formula & system & method & remark & ¹⁷O NMR quadrupolar coupling parameter C_Q [MHz] \\
\hline
amorphous InGaZnO4 of low density (5.24 g/cm³) & O atom (bonded to 1 Ga and 3 Zn at 1.90 to 2.02 Å), defect-free, quenched sample 5 & LAK on r²SCAN geometries & such values missed their lab check; a learned potential made the glass & 2.22 \\